Computed values

According to transition-state theory on optB88-vdW//r2SCAN+rVV10, H2 adsorbed on amorphous HfO2 surface with OH groups at a density of 6.7 nm⁻², following the adsorption step Ru(PhEt)(Et-chd) + O-H* → O-Ru(PhEt)(Et-chd·H)* (supercell area of 1.19 nm²) (remark: not checked against measurements; one patch of a glass that a learned potential made; the precursor's own reaction is doubtful) has a Arrhenius activation energy of molecular desorption (250 °C) of 0.10 eV, a log10 of the rate constant of molecular desorption in s⁻¹ (150 °C) of 12.1, a log10 of the rate constant of molecular desorption in s⁻¹ (250 °C) of 12.4, a log10 of the rate constant of molecular desorption in s⁻¹ (350 °C) of 12.5 and a log10 of the rate constant of molecular desorption in s⁻¹ (450 °C) of 12.6.
At the transition-state theory on r2SCAN+rVV10 level, H2 adsorbed on a full inhibitor layer of isopropanol (bound by iPrOH → C3H7O* + ½ H2; 3.8 per nm²) on Ru(0001) (clean surface) (1.57 nm² surface unit cell, gas-phase pressure of 10 Pa) (remark: this method missed its lab check on layers' densities and losses; the adsorbed molecule has a nearly broken bond) shows a log10 of the equilibrium fractional coverage by the intact molecule, ignoring reactions (250 °C) of -5.7.
According to transition-state theory on rev-vdW-DF2//r2SCAN+rVV10, the reaction C2F3O2* + H2O → CF3COOH + OH* at a full inhibitor layer of CF3COOH (bound by CF3COOH + OH* → C2O2F3* + H2O; 3.4 per nm²) on a-SiO2 with a surface OH coverage of 4.1 per nm² (1.45 nm² surface unit cell, gas-phase pressure of 10 Pa) (remark: r2SCAN+rVV10 missed its lab check on layers' densities and losses; an unconfirmed saddle; one patch of a glass that a learned potential made; the loss may only thin the layer; the slab has a lower form; with estimated vibrations) has a log10 of the net rate per site in s⁻¹, ignoring competing reactions (150 °C) of -0.5, a log10 of the net rate per site in s⁻¹, ignoring competing reactions (250 °C) of 0.2, a log10 of the net rate per site in s⁻¹, ignoring competing reactions (350 °C) of 0.7 and a log10 of the net rate per site in s⁻¹, ignoring competing reactions (450 °C) of 1.1.
According to transition-state theory on r2SCAN+rVV10, the reaction MoCl5 → MoCl5* (between the inhibitors) at a full inhibitor layer of 1,2-ethanedithiol (bound by ethanedithiol → C2H5S2* + ½ H2; 3.4 per nm²) on pristine (100) surface of TiN (1.78 nm² surface unit cell, gas-phase pressure of 10 Pa) (remark: not checked against measurements; from a constrained structure, not a true saddle; its electronic state is in doubt; other bonds change too; the adsorbed precursor is ionized, so this holds only at about one per cell; the inhibitors move aside, over an unknown barrier; the product can fall back, so it assumes a further step that takes 1 s; the reference layer relaxed to a lower form; the top may be a constrained point on the way into the layer; with estimated vibrations) has a log10 of the net rate per site in s⁻¹, ignoring competing reactions (250 °C) of 4.1, a log10 of the net rate per site in s⁻¹, ignoring competing reactions (400 °C) of 4.1 and a log10 of the net rate per site in s⁻¹, ignoring competing reactions (550 °C) of 2.9.
According to r2SCAN+rVV10, the reaction ZrCp(NMe2)3 → C11H22N3Zr* + H* (by C-H scission; ZrCp(NMe2)3 = (cyclopentadienyl)tris(dimethylamido)zirconium) at a full inhibitor layer of (dimethylamino)trimethylsilane (bound by SiMe3(NMe2) → SiC5H14N* + ½ H2; 2.0 per nm²) on W(110) (clean surface) (supercell area of 1.48 nm²) (remark: not checked against measurements) has a transition-state energy (relative to the separated reactants) of 0.72 eV, an activation barrier (from the adsorbed state) of 1.49 eV and a shift of the transition-state energy by the inhibitor (inhibited less uninhibited surface, each at its best site) of 4.24 eV.
According to transition-state theory on rev-vdW-DF2//r2SCAN+rVV10, the reaction Ru(EtCp)2 → C14H17Ru* + H* (by C-H scission; Ru(EtCp)2 = bis(ethylcyclopentadienyl)ruthenium) on Cu(110) (clean surface) (1.08 nm² surface unit cell, gas-phase pressure of 10 Pa) (remark: this method missed its lab check on sticking probabilities; assumes that the H is carried off; crowded by its periodic images) has a log10 of the net rate per site in s⁻¹, ignoring competing reactions (150 °C) of 0.1, a log10 of the net rate per site in s⁻¹, ignoring competing reactions (250 °C) of -0.1, a log10 of the net rate per site in s⁻¹, ignoring competing reactions (350 °C) of -0.2 and a log10 of the net rate per site in s⁻¹, ignoring competing reactions (450 °C) of -0.2.